DFT results

compound & symmetry & functional & theoretical band gap E$_g$ [eV] \\
\hline
SrTaO3 & I4/mcm & HSE12s & 0.0 \\
UOsGa$_5$ & P4/mmm, #123 & HSE12 & 0.0 \\